Relaxed structures from a DFT study of these cases:
- tris(acetylacetonato)rhodium adsorbed on bare Cu(111)
- the reaction Rh(acac)3 → C15H20O6Rh* + H* (by C-H scission; Rh(acac)3 = tris(acetylacetonato)rhodium) on bare Cu(111)
- the reaction Rh(acac)3 → Rh(acac)2* + acac* (Rh(acac)3 = tris(acetylacetonato)rhodium) on bare Cu(111)

They can include metastable forms and reference structures, such as a clean host or a free molecule. Learned potentials proposed many of the starting structures, and made any amorphous part.

A slab (C15Cu108H21O6Rh), relaxed in r2SCAN+rVV10 with the first 54 atoms held:
151
Lattice="13.0813 0 0 -6.5407 11.3288 0 0 0 30" pbc="T T F"
Cu 2.907 0 6
Cu 7.267 0 6
Cu 11.628 0 6
Cu 0.727 1.259 6
Cu 5.087 1.259 6
Cu 9.448 1.259 6
Cu -1.454 2.518 6
Cu 2.907 2.518 6
Cu 7.267 2.518 6
Cu 0.727 3.776 6
Cu 5.087 3.776 6
Cu 9.448 3.776 6
Cu -1.454 5.035 6
Cu 2.907 5.035 6
Cu 7.267 5.035 6
Cu -3.634 6.294 6
Cu 0.727 6.294 6
Cu 5.087 6.294 6
Cu -1.454 7.552 6
Cu 2.907 7.552 6
Cu 7.267 7.552 6
Cu -3.634 8.811 6
Cu 0.727 8.811 6
Cu 5.087 8.811 6
Cu -5.814 10.07 6
Cu -1.454 10.07 6
Cu 2.907 10.07 6
Cu 1.454 0 8.056
Cu 5.814 0 8.056
Cu 10.174 0 8.056
Cu -0.727 1.259 8.056
Cu 3.634 1.259 8.056
Cu 7.994 1.259 8.056
Cu 1.454 2.518 8.056
Cu 5.814 2.518 8.056
Cu 10.174 2.518 8.056
Cu -0.727 3.776 8.056
Cu 3.634 3.776 8.056
Cu 7.994 3.776 8.056
Cu -2.907 5.035 8.056
Cu 1.454 5.035 8.056
Cu 5.814 5.035 8.056
Cu -0.727 6.294 8.056
Cu 3.634 6.294 8.056
Cu 7.994 6.294 8.056
Cu -2.907 7.552 8.056
Cu 1.454 7.552 8.056
Cu 5.814 7.552 8.056
Cu -5.087 8.811 8.056
Cu -0.727 8.811 8.056
Cu 3.634 8.811 8.056
Cu -2.907 10.07 8.056
Cu 1.454 10.07 8.056
Cu 5.814 10.07 8.056
Cu 8.719 -0.001 10.09
Cu 2.172 1.252 10.105
Cu 6.544 1.266 10.107
Cu 10.898 1.266 10.087
Cu -0.001 2.508 10.11
Cu 4.37 2.516 10.102
Cu 8.709 2.521 10.106
Cu -2.179 3.776 10.092
Cu 2.186 3.773 10.086
Cu 6.538 3.772 10.068
Cu 0.002 5.039 10.084
Cu 4.373 5.022 10.1
Cu 8.708 5.033 10.097
Cu -2.176 6.3 10.077
Cu 2.182 6.293 10.089
Cu 6.549 6.287 10.11
Cu 0.003 7.559 10.085
Cu 4.364 7.55 10.089
Cu -2.203 8.81 10.124
Cu 2.181 8.811 10.092
Cu 6.55 8.803 10.139
Cu -0.001 10.066 10.087
Cu 4.362 10.073 10.088
Cu -6.533 11.322 10.124
Cu -2.184 11.322 10.09
Cu -4.367 7.568 10.152
Cu -4.37 10.05 10.162
Cu 2.932 0.027 12.125
Cu 7.27 0 12.131
Cu 11.578 0.022 12.105
Cu 5.086 1.24 12.13
Cu 9.429 1.259 12.125
Cu 2.924 2.532 12.118
Cu 11.618 2.514 12.142
Cu 0.736 3.794 12.092
Cu 9.475 3.761 12.132
Cu -1.436 5.029 12.122
Cu 2.909 5.036 12.119
Cu -3.587 6.24 12.087
Cu 0.734 6.298 12.123
Cu 5.043 6.299 12.11
Cu -1.422 7.53 12.113
Cu 2.884 7.55 12.135
Cu 0.728 8.812 12.13
Cu 5.02 8.822 12.107
Cu -1.424 10.079 12.118
Cu 2.883 10.073 12.132
Cu 0.741 1.283 12.178
Cu 7.263 2.506 12.187
Cu 5.092 3.768 12.178
Cu 7.275 4.981 12.158
Cu 7.242 7.464 12.185
Cu 7.222 10.125 12.182
Cu -3.573 8.818 12.279
H 6.54 3.762 13.133
O 6.991 9.615 14.149
C 7.013 7.258 14.256
C 7.698 8.48 14.283
H 1.304 3.724 14.376
C -3.944 8.574 14.438
H 5.954 7.298 14.487
H -3.414 7.626 14.511
H 7.545 6.368 14.574
O 0.839 1.285 14.774
H -0.299 4.332 14.897
H -1.369 8.711 14.892
H 2.742 11.27 14.916
C -0.041 2.186 15.039
H -1.353 10.481 15.029
C 0.476 3.587 15.08
C -3.308 9.64 15.128
C 11.694 1.947 15.329
H 11.04 2.809 15.348
C -1.832 9.565 15.385
C 11.116 0.706 15.644
H 9.126 1.544 15.649
O -3.874 10.666 15.623
C 9.626 0.582 15.737
Rh -5.877 10.854 15.753
O 5.213 10.963 15.899
H 0.89 3.741 16.083
H -1.666 9.51 16.464
H 9.35 0.089 16.671
O 7.105 9.165 16.805
O 0.863 0.724 17.333
C 7.161 9.155 18.076
H 7.816 7.138 18.253
H 6.08 7.352 18.39
C 0.885 0.275 18.522
C 7.042 7.783 18.674
C -5.767 10.265 18.913
H 1.99 1.866 19.399
H 0.247 2.074 19.46
C 1.048 1.341 19.568
H 7.128 7.797 19.758
H -5.734 10.067 19.975
H 1.036 0.934 20.577

A slab (C15Cu108H21O6Rh), relaxed in r2SCAN+rVV10 with the first 54 atoms held:
151
Lattice="13.0813 0 0 -6.5407 11.3288 0 0 0 30" pbc="T T F"
Cu 2.907 0 6
Cu 7.267 0 6
Cu 11.628 0 6
Cu 0.727 1.259 6
Cu 5.087 1.259 6
Cu 9.448 1.259 6
Cu -1.454 2.518 6
Cu 2.907 2.518 6
Cu 7.267 2.518 6
Cu 0.727 3.776 6
Cu 5.087 3.776 6
Cu 9.448 3.776 6
Cu -1.454 5.035 6
Cu 2.907 5.035 6
Cu 7.267 5.035 6
Cu -3.634 6.294 6
Cu 0.727 6.294 6
Cu 5.087 6.294 6
Cu -1.454 7.552 6
Cu 2.907 7.552 6
Cu 7.267 7.552 6
Cu -3.634 8.811 6
Cu 0.727 8.811 6
Cu 5.087 8.811 6
Cu -5.814 10.07 6
Cu -1.454 10.07 6
Cu 2.907 10.07 6
Cu 1.454 0 8.056
Cu 5.814 0 8.056
Cu 10.174 0 8.056
Cu -0.727 1.259 8.056
Cu 3.634 1.259 8.056
Cu 7.994 1.259 8.056
Cu 1.454 2.518 8.056
Cu 5.814 2.518 8.056
Cu 10.174 2.518 8.056
Cu -0.727 3.776 8.056
Cu 3.634 3.776 8.056
Cu 7.994 3.776 8.056
Cu -2.907 5.035 8.056
Cu 1.454 5.035 8.056
Cu 5.814 5.035 8.056
Cu -0.727 6.294 8.056
Cu 3.634 6.294 8.056
Cu 7.994 6.294 8.056
Cu -2.907 7.552 8.056
Cu 1.454 7.552 8.056
Cu 5.814 7.552 8.056
Cu -5.087 8.811 8.056
Cu -0.727 8.811 8.056
Cu 3.634 8.811 8.056
Cu -2.907 10.07 8.056
Cu 1.454 10.07 8.056
Cu 5.814 10.07 8.056
Cu 0.003 0.001 10.107
Cu 2.181 1.248 10.129
Cu 6.538 1.261 10.078
Cu 10.918 1.257 10.125
Cu -0.01 2.509 10.128
Cu 4.355 2.518 10.082
Cu 8.72 2.523 10.082
Cu 2.175 3.779 10.077
Cu 6.536 3.781 10.087
Cu 10.904 3.763 10.109
Cu -0.007 5.037 10.083
Cu 4.358 5.034 10.081
Cu 8.716 5.031 10.084
Cu -2.187 6.288 10.075
Cu 2.183 6.292 10.086
Cu 6.546 6.3 10.107
Cu 8.704 7.543 10.097
Cu 0.008 7.561 10.11
Cu 4.368 7.568 10.102
Cu -2.167 8.823 10.105
Cu 2.165 8.812 10.114
Cu 6.547 8.808 10.144
Cu -4.366 10.087 10.129
Cu -0.008 10.062 10.128
Cu 4.373 10.07 10.098
Cu -2.177 11.317 10.127
Cu 2.19 11.325 10.072
Cu 7.302 0.054 12.073
Cu 5.122 1.326 12.091
Cu 9.437 1.275 12.089
Cu 7.271 2.54 12.132
Cu 2.912 2.561 12.107
Cu 0.732 3.792 12.102
Cu 5.088 3.794 12.134
Cu 9.432 3.784 12.123
Cu -1.452 5.033 12.123
Cu 2.909 5.039 12.123
Cu 7.265 5.018 12.128
Cu 0.736 6.271 12.12
Cu 5.078 6.279 12.095
Cu 9.445 6.26 12.121
Cu -1.477 7.491 12.089
Cu 2.912 7.536 12.115
Cu -3.649 8.764 12.063
Cu 2.906 10.086 12.105
Cu 5.094 11.32 12.147
Cu 2.887 0.045 12.194
Cu 0.726 1.268 12.173
Cu 11.607 2.54 12.225
Cu 7.264 7.515 12.224
Cu 0.78 8.784 12.206
Cu 5.065 8.817 12.173
Cu -1.435 10.058 12.189
Cu 7.259 10.077 12.171
O -2.421 11.009 13.814
O -0.269 9.296 13.891
Rh 6.021 10.666 14.53
H -2.896 8.773 14.646
O 0.425 1.103 14.723
H 1.613 3.348 14.693
O 5.075 8.906 14.714
O -5.227 9.867 14.743
O 10.737 0.123 14.815
H 8.398 1.099 14.846
H 3.824 6.741 14.811
C -0.191 2.211 14.896
C 11.494 2.389 14.857
C 7.079 7.608 14.855
C 5.683 7.797 14.899
C 8.062 8.618 14.911
C 4.556 0.073 14.953
C 10.521 1.369 14.956
H 3.872 2.064 14.999
H -1.941 3.398 15.028
H 5.249 5.685 14.995
H 7.425 6.598 15.041
C 0.001 9.894 14.99
H 8.898 2.783 15.116
H 0.18 4.329 15.084
H 2.126 9.862 15.053
H -3.445 7.168 15.185
C 9.122 1.742 15.349
C 0.679 3.377 15.26
C 4.806 6.641 15.277
C -3.614 8.24 15.273
C -0.827 10.88 15.547
H 2.716 0.893 15.61
C 3.776 1.16 15.614
H 1.359 8.418 15.691
C 1.282 9.508 15.659
H 0.931 3.299 16.323
H -3.426 8.55 16.307
H 9.014 1.591 16.429
H 4.671 6.655 16.365
H -0.53 11.297 16.5
H 4.121 1.372 16.625
H 1.375 9.921 16.662

A slab (C15Cu108H21O6Rh), relaxed in r2SCAN+rVV10 with the first 54 atoms held:
151
Lattice="13.0813 0 0 -6.5407 11.3288 0 0 0 30" pbc="T T F"
Cu 2.907 0 6
Cu 7.267 0 6
Cu 11.628 0 6
Cu 0.727 1.259 6
Cu 5.087 1.259 6
Cu 9.448 1.259 6
Cu -1.454 2.518 6
Cu 2.907 2.518 6
Cu 7.267 2.518 6
Cu 0.727 3.776 6
Cu 5.087 3.776 6
Cu 9.448 3.776 6
Cu -1.454 5.035 6
Cu 2.907 5.035 6
Cu 7.267 5.035 6
Cu -3.634 6.294 6
Cu 0.727 6.294 6
Cu 5.087 6.294 6
Cu -1.454 7.552 6
Cu 2.907 7.552 6
Cu 7.267 7.552 6
Cu -3.634 8.811 6
Cu 0.727 8.811 6
Cu 5.087 8.811 6
Cu -5.814 10.07 6
Cu -1.454 10.07 6
Cu 2.907 10.07 6
Cu 1.454 0 8.056
Cu 5.814 0 8.056
Cu 10.174 0 8.056
Cu -0.727 1.259 8.056
Cu 3.634 1.259 8.056
Cu 7.994 1.259 8.056
Cu 1.454 2.518 8.056
Cu 5.814 2.518 8.056
Cu 10.174 2.518 8.056
Cu -0.727 3.776 8.056
Cu 3.634 3.776 8.056
Cu 7.994 3.776 8.056
Cu -2.907 5.035 8.056
Cu 1.454 5.035 8.056
Cu 5.814 5.035 8.056
Cu -0.727 6.294 8.056
Cu 3.634 6.294 8.056
Cu 7.994 6.294 8.056
Cu -2.907 7.552 8.056
Cu 1.454 7.552 8.056
Cu 5.814 7.552 8.056
Cu -5.087 8.811 8.056
Cu -0.727 8.811 8.056
Cu 3.634 8.811 8.056
Cu -2.907 10.07 8.056
Cu 1.454 10.07 8.056
Cu 5.814 10.07 8.056
Cu 2.194 1.264 10.105
Cu 6.549 1.272 10.108
Cu 10.903 1.261 10.068
Cu 0.005 2.52 10.091
Cu 4.361 2.527 10.117
Cu 8.717 2.529 10.103
Cu 2.177 3.767 10.113
Cu 6.536 3.778 10.13
Cu 10.886 3.776 10.11
Cu 0.003 5.025 10.089
Cu 4.372 5.039 10.127
Cu 8.721 5.033 10.104
Cu -2.178 6.297 10.086
Cu 2.191 6.286 10.109
Cu 6.525 6.298 10.125
Cu 4.356 7.542 10.128
Cu -4.358 7.557 10.083
Cu -0.004 7.554 10.078
Cu -2.183 8.813 10.095
Cu 2.186 8.808 10.117
Cu 6.532 8.813 10.098
Cu -4.355 10.069 10.088
Cu -0.006 10.072 10.086
Cu 4.349 10.063 10.103
Cu -6.534 11.324 10.074
Cu -2.177 11.326 10.086
Cu 2.18 11.309 10.109
Cu 11.659 0.031 12.086
Cu 0.732 1.248 12.102
Cu 5.083 1.218 12.12
Cu 9.475 1.232 12.078
Cu -1.446 2.506 12.111
Cu 7.256 2.474 12.15
Cu 2.883 5 12.118
Cu -1.454 5.053 12.115
Cu 7.271 5.092 12.116
Cu -3.615 6.331 12.116
Cu 0.695 6.3 12.088
Cu 2.856 7.512 12.144
Cu -1.461 7.559 12.13
Cu 7.303 7.578 12.127
Cu -3.626 8.822 12.142
Cu 0.686 8.811 12.109
Cu 5.141 8.827 12.115
Cu -5.793 10.081 12.125
Cu -1.461 10.063 12.141
Cu -3.626 11.316 12.128
Cu 0.716 11.311 12.133
Cu 2.905 2.493 12.18
Cu 5.077 3.748 12.18
Cu 0.687 3.77 12.162
Cu 9.508 3.791 12.17
Cu 5.097 6.295 12.223
Cu 2.884 10.101 12.189
O 3.703 8.898 13.748
O 8.213 3.539 13.754
O 4.728 6.337 14.302
O 5.539 3.492 14.53
Rh 3.746 4.513 14.493
H 4.487 11.266 14.641
H 10.377 2.32 14.652
H 1.437 0.688 14.794
O 2.72 2.837 14.767
O 2.2 5.711 14.824
C 8.388 3.012 14.917
C 4.286 9.178 14.86
C 1.458 2.82 14.995
C 0.618 3.94 15.03
C 1.017 5.289 15.042
H 0.295 7.3 14.964
H -0.165 1.409 15.081
H -0.989 6.075 15.078
H -0.43 3.747 15.221
C 0.895 1.471 15.328
C 5.308 6.935 15.285
C 9.803 2.902 15.386
H 10.244 3.904 15.392
C 0.015 6.345 15.409
C 4.069 10.562 15.377
H 2.997 10.772 15.418
C 5.969 2.767 15.49
H 6.952 5.626 15.534
C 5.12 8.291 15.552
C 7.342 2.549 15.707
H 4.411 1.399 15.935
C 6.207 6.122 16.163
H 4.528 10.732 16.35
H 1.013 1.297 16.403
H 9.89 2.452 16.374
H 5.629 8.689 16.42
C 5.003 2.154 16.458
H 0.003 6.46 16.497
H 7.609 2.02 16.612
H 5.636 5.33 16.656
H 4.295 2.903 16.82
H 6.703 6.731 16.916
H 5.52 1.693 17.297
